First-principles data

TaNb4Al (C2/m) by r2SCAN -> density of states at the Fermi level 0.74 per eV per atom
orthorhombic FeCuLiO4 (No. 74) by r2SCAN+U -> spacing between the uppermost valence band and the next one of like spin 0.00 eV
tetragonal ZnMoZrHf (No. 99) by r2SCAN -> color coordinate L* 74, CIELAB a* 3, yellowness (b*) -2, C* 3
tetragonal Bi4Au5Cu (No. 79) by r2SCAN -> ratio of absorption cross-section to particle volume for a small sphere suspended in water at wavelengths of 400 to 700 nm 14 μm²/μm³, ratio of absorption cross-section to particle volume for a small sphere suspended in water at wavelengths of 700 to 1350 nm 2.3 μm²/μm³
rhombohedral PdCo2CsCl8 (No. 148) by r2SCAN+U+rVV10 -> average spin moment ms per Co site including the moments it induces 3 μB, average spin moment ms per Pd site including the moments it induces 1 μB
rhombohedral PtIr2RuLa6 (No. 146) by r2SCAN -> per-atom electron population of the occupied La(5d) states 2.0, EF-referenced center of mass of the occupied La 5d partial DOS -2.20 eV, per-atom electron population of the occupied La(4f) states 0.2, EF-referenced center of mass of the occupied La 4f partial DOS -2.06 eV, per-atom electron population of the occupied Ru(4d) states 7.5, EF-referenced center of mass of the occupied Ru 4d partial DOS -1.79 eV
tetragonal Rh4NiSc5 (No. 123) by r2SCAN -> cell volume per atom 16.4 Å³ per atom
monoclinic FeRb3O3 (No. 12) by r2SCAN+U -> shear modulus μ 15.3 GPa, Young's modulus E 40.6 GPa, Poisson ratio 0.33, mass per unit volume 4.23 g/cm3, B 38.4 GPa, universal elastic anisotropy index 1.7
tetragonal AuPd3Ti2 (No. 99) by r2SCAN -> single-crystal elastic constant C11 213 GPa, single-crystal elastic constant C12 179 GPa, single-crystal elastic constant C13 139 GPa, single-crystal elastic constant C33 269 GPa, single-crystal elastic constant C44 73.5 GPa, single-crystal elastic constant C66 111 GPa
monoclinic NpCa2K2O6 (No. 12) by r2SCAN -> magnitude of the Np spin magnetic moment with spin-orbit coupling 0.95 μB, total spin mag. moment incl. SO coupling 0.95 μB per formula unit
orthorhombic Ga2FeLa (No. 63) by r2SCAN -> per-atom electron population of the occupied La(5d) states 2.2, EF-referenced center of mass of the occupied La 5d partial DOS -2.17 eV, per-atom electron population of the occupied La(4f) states 0.2, EF-referenced center of mass of the occupied La 4f partial DOS -1.47 eV, per-atom electron population of the occupied Fe(3d) states 6.6, EF-referenced center of mass of the occupied Fe 3d partial DOS -2.74 eV
monoclinic AuY4PSe2 (No. 10) by r2SCAN -> calculated band gap in the presence of spin-orbit coupling 0.00 eV
bonattite (CuSO4·3H2O) by r2SCAN+rVV10 -> net magnetic moment μ 0.07 μB per atom
Mg3GaSn2 (Cmmm) by r2SCAN -> color coordinate L* 90, CIELAB a* -2, yellowness (b*) -3, C* 3
monoclinic BiKGeS3 (No. 11) by r2SCAN -> r2SCAN-calculated gap in the absence of spin-orbit effects 1.24 eV
monoclinic SnAuBiTe3 (No. 11) by r2SCAN shifted to the HSE06 gap+SOC -> refractive index nearly perpendicular to (100) at a wavelength of 589 nm 3.87, refractive index nb at 589 nm 4.56, refractive index (589 nm, 7° from c) 5.11
Cs2TlVI6 (C2/m) by r2SCAN+U+rVV10 -> principal EFG component Vzz at the V site 7.02 ×10²¹ V/m², EFG asymmetry parameter η at the V site 0.00, V NQCC (absolute value) 8.83 MHz, highest NQR transition frequency for V 1.89 MHz
Li3US4 (P2/c) by r2SCAN -> Bader partial charge averaged over Li sites 0.91 e, Bader partial charge averaged over U sites 2.18 e, Bader partial charge averaged over S sites -1.22 e
cubic ordered Hf0.5Ti0.5Nb (No. 216) by r2SCAN -> color coordinate L* 73, CIELAB a* 7, yellowness (b*) -1, C* 7
trigonal Pu2TlI6 (No. 162) by r2SCAN+rVV10 shifted to the HSE06 gap -> RI at 589 nm (polarization ⊥ c) 2.27, index of refraction for c-polarized light (589 nm) 2.34
monoclinic RhMg11Sr (No. 12) by r2SCAN -> cell volume per atom 23.1 Å³ per atom
monoclinic ordered ZnSnAs1.5P0.5 (No. 5) by HSE06 -> calculated VBM–CBM gap 0.97 eV
hexagonal Zr2Cs3I9 (No. 194) by r2SCAN+rVV10 shifted to the HSE06 gap -> RI at 589 nm (polarization ⊥ c) 2.09, index of refraction for c-polarized light (589 nm) 2.47
monoclinic C12H14N4O4Zn (No. 15) by r2SCAN+rVV10 -> NN C–H separation 1.08 angstrom, NN C–O separation 1.25 angstrom, NN C–N separation 1.32 angstrom, NN Zn–N separation 2.09 angstrom